Simulation summary

r²SCAN run on SrRh₂Sb₂ (C2/m) (remark: metallic, and in good metals electrons carry most of the heat) finished: Pugh ratio (K/G) = 2.28, longitudinal speed of sound = 3.92 km/s, sound velocity v_T (shear mode) = 2.06 km/s, average sound velocity = 2.30 km/s, characteristic Debye temperature Θ = 241 K, lower limit of lattice thermal conductivity = 0.55 W/mK
r²SCAN run on NdPS (Pnma) finished: Pugh ratio (K/G) = 1.62, longitudinal speed of sound = 5.30 km/s, sound velocity v_T (shear mode) = 3.08 km/s, average sound velocity = 3.42 km/s, characteristic Debye temperature Θ = 363 K, lower limit of lattice thermal conductivity = 0.81 W/mK
r²SCAN run on Ni₃Ga₂Al₂ (R3̄m) (remark: metallic, and in good metals electrons carry most of the heat) finished: Pugh ratio (K/G) = 2.27, longitudinal speed of sound = 5.89 km/s, sound velocity v_T (shear mode) = 3.10 km/s, average sound velocity = 3.47 km/s, characteristic Debye temperature Θ = 440 K, lower limit of lattice thermal conductivity = 1.2 W/mK
r²SCAN run on AgCd₂GaS₄ (I4̄2m) finished: Pugh ratio (K/G) = 3.39, longitudinal speed of sound = 4.34 km/s, sound velocity v_T (shear mode) = 2.00 km/s, average sound velocity = 2.25 km/s, characteristic Debye temperature Θ = 234 K, lower limit of lattice thermal conductivity = 0.57 W/mK